dichromium carbide (Cr2C) (space group R-3m, no. 166), (11-20) surface, 6.9 Å thick film / WC / DOS within ~0.2 eV of EF 1.010 states/eV per atom / spin polarisation of the electronic states near the Fermi level 9.60 % / largest local spin magnetic moment μ_spin 1.582 μB
Ti2CuNiAl10 (space group Pm, no. 6) / DFT-PBEsol / volume 15.3 Å^3/atom